First-principles data

compound; symmetry; system; theory; remark; result
tetragonal Mg3N4SrTi; I4_1/a, #88; antisite titanium on the magnesium sublattice, 16f site at (0.02, 0.41, 0.06), most favorable growth conditions for the defect; r²SCAN with HSE06 band edges; further charges may be stable; E_form (E_F at midgap) -0.27 eV
Ruddlesden-Popper Ca2MnO4; I4_1/acd, #142; (101) slab, terminated by O over CaO and Mn, from the bulk band edges; r²SCAN+U; -; ionisation energy 6.03 eV
NaHF2; Pnnm; (010) surface, ending in F over NaH, from the bulk band edges; HSE; -; ionisation energy 10.32 eV
Hf3Ge; P42/n; (100) surface, ending in Hf over Ge and Hf; r²SCAN; -; shift of the outer Hf atoms toward the vacuum, relative to the slab midplane -0.12 Å
BaCu4As2; R-3m; (0001) surface, ending in Cu over Cu and As; r²SCAN; -; surface energy 0.84 J m-2
orthorhombic Cs2S4W; Pnma, #62; (001) slab, terminated by Cs over 2 S; r²SCAN+rVV10; -; surface energy 0.20 J m-2
thiospinel CuS4Zr2; -; (110) slab, terminated by ZrS1.5 (out of ZrS2) over CuZrS2; r²SCAN; -; work function 3.97 eV
AgHgVO4; C2; (10-1) surface, ending in O over O; r²SCAN; -; shift of the outer O atoms toward the vacuum, relative to the slab midplane -0.24 Å
monoclinic HfO2; -; complex formed by an interstitial lithium atom and a substitutional tin impurity at the hafnium site; HSE; shallow levels aren't counted; "highest stable q 1 e; q_min (most negative stable charge) -1 e"
monoclinic C12H18Br4; Cc, #9; self-localized electron; r²SCAN+rVV10; -; "energy gain upon self-trapping 1.56 eV; level position below the CBM 3.61 eV; lattice deformation energy 2.05 eV"
CdSe1−xTex (x = 0.625); P6_3mc, #186; random solid solution; r²SCAN+rVV10; -; atomic volume 32.2 Å^3/atom
tetragonal Ag2AsCuS4; I-4, #82; (101) slab, terminated by half a layer of Ag over S, from the bulk band edges; HSE; -; electron affinity (EA) 4.36 eV